First-principles data

Within DFT-HSE06, Be on Si's site next to Sc on Si's site in 4H-SiC [P63mc] (in its lowest form at each charge) (remark: not checked against measurements) is found to have a lowest principal elastic dipole moment at charge -1 and EF = Ev (positive sign: defect expands the lattice) of -14.8 eV, a middle eigenvalue of the elastic dipole tensor, charge state -1, EF at the valence band maximum (positive for lattice expansion) of 11.1 eV and a largest eigenvalue of the defect force-dipole tensor at charge -1, with the Fermi level at the valence band edge (positive when the defect expands the lattice) of 19.1 eV.
Si on Y's site next to Si on Y's site in cubic Y2O3 [Ia-3] (in its lowest form at each charge) was studied in DD-r2SCAN (remark: not checked against measurements), where its lowest principal elastic dipole moment at charge +2 and EF = Ev (positive sign: defect expands the lattice) equals -33.6 eV, its middle eigenvalue of the elastic dipole tensor, charge state +2, EF at the valence band maximum (positive for lattice expansion) equals -27.0 eV and its largest eigenvalue of the defect force-dipole tensor at charge +2, with the Fermi level at the valence band edge (positive when the defect expands the lattice) equals -16.6 eV.